| formula | case | theory | dilatation ΔV/V [%] |
|---|---|---|---|
| L1₁-ordered CuPt | pressurized to 20 GPa | DFT (PBEsol) | -6.996 |
| otavite (cadmium carbonate) | pressurized to 12 GPa | DFT (PBEsol) | -9.788 |